Simulation summary

tetragonal PdNiGa (#129) was studied in r²SCAN+rVV10, where its formation energy from the elements equals -0.5 eV/atom. Within MACE-MPA-0 (machine-learned potential), orthorhombic Ti6Cd2Cu (#69) is found to have a formation energy from the elements of -0.1 eV/atom. Within r2SCAN meta-GGA, tetragonal TiMoRu (#129) is found to have a formation energy from the elements of -0.3 eV/atom. Within r2SCAN meta-GGA, cubic LiPd2H (#227) is found to have a formation energy from the elements of -0.1 eV/atom.